First-principles data

| Compound | System | Method | Remark | Intensity-weighted mean harmonic frequency [cm^-1] | Harmonic band position after H → D exchange [cm^-1] |
|---|---|---|---|---|---|
| OH-terminated amorphous SiO2 (4.1 OH nm⁻²) | band of the rock of CH3 bonded to O (mixed with the O-C stretch of CH3 bonded to O; 5 modes per cell) at the reacting site after the step O-H* + O-Hf(OMe)3* → (O)2Hf(OMe)2* + MeOH (earlier: Hf(OMe)4 monomer binds at O-H and loses OMe as MeOH), lateral cell size 1.5 nm² | r²SCAN+rVV10 | such values missed their lab check in r2SCAN+rVV10; one small patch, and a learned potential made the glass; the product may have lower forms | 1183 | 995 |